Calculated properties

1. clean amorphous InGaZnO₄ surface, surface Zn atom (bonded to 3 O, and to N of the adsorbate; 1.6 Å below the adsorbate-free surface's top heavy atom) beside intact adsorbed pyridine, coverage 0.86 per nm²: r2SCAN on r2SCAN+rVV10 geometries (remark: one small patch, and a learned potential made the glass) ground-state q_Bader(Zn) 1.29 e, Bader charge on Zn in the core-hole state, including the charge of the hole 1.88 e
2. zinc monoxide, (In_Zn + V_O) complex, charge +1: DFT (r2SCAN) (remark: the vacancy's electrons may be shared out unevenly) average partial charge from Bader analysis of 3 zinc atoms 2.4 Å away from the defect center 1.10 e, average partial charge from Bader analysis of 3 oxygen atoms 2.6 Å away from the defect center -1.27 e, atoms-in-molecules (AIM) charge of one oxygen atom 3.0 Å from the defect's center -1.27 e, atoms-in-molecules (AIM) charge of one zinc atom 3.2 Å from the defect's center 1.27 e, average partial charge from Bader analysis of 3 oxygen atoms 3.3 Å away from the defect center -1.27 e, average partial charge from Bader analysis of 2 oxygen atoms 3.7 Å away from the defect center -1.27 e